Calculated properties

- monoclinic HfZrO4 [Pc], pair made of zirconium-site lanthanum and hafnium-site tantalum (La(Zr)–Ta(Hf)), an ordered alloy: HSE06 hybrid DFT pairing energy (EF = Ev + Eg/2, positive means attraction) 0.32 eV, pairing energy (neutral defects, positive means attraction) 4.23 eV